First-principles data

CdSnAsP (Cc); r2SCAN+rVV10; E_hull: 2 meV/atom; atomization energy per atom: 3.02 eV per atom; mass density: 5.27 g/cm3; formation energy E_f calculated with spin–orbit coupling (SOC): -0.169 eV per atom
orthorhombic TaTiSr₃O₇ (Imm2); r2SCAN+U; NN Ta–O separation: 1.94 angstrom; NN Ti–O separation: 1.99 angstrom; NN Sr–O separation: 2.37 angstrom